Calculated properties

| crystal | space group | functional | remark | energy of mixing from TaOI2 and NbOI2 in the C2/m structure [meV/atom] |
|---|---|---|---|---|
| TaNbO2I4 | Cm, No. 8 | rVV10 | doubtful: the cell and its end members may not have kept one structure | -1.813 |